Computed values

| crystal | system | theory | remark | E_vac − E_CBM [eV] |
|---|---|---|---|---|
| CdCl2 | sheet | PBE | - | 4.13 |
| SbP | sheet | HSE06@PBE | doubtful: the step to a band edge, which was taken from another method's bands, may not hold here | 3.49 |
| Al2SeS | sheet | LDA | - | 4.06 |
| In2PCl2I | sheet | rev-vdW-DF2 | - | 5.32 |